Computed values

Crystal & Theory & Remark & Energy of the substitutional Fe above the most stable state of Fe there [eV] & Energy of the pair of substitutional Fe and a vacancy on Cu sites above the most stable state of Fe there [eV] \\
\hline
bulk diffusion of Fe in fcc Cu & RPBE & the same calculation in r2SCAN missed its lab check & 0.00 & 0.99 \\